Mg$_2$Sc$_2$MoWO$_8$ (C2/m) | r²SCAN+D3(BJ) (remark: not the ground state; doubtful: the cell and its end members may not have kept one structure) | mixing energy relative to MgScMoO$_4$ and MgScWO$_4$ in the Imma structure: -70.42 meV per atom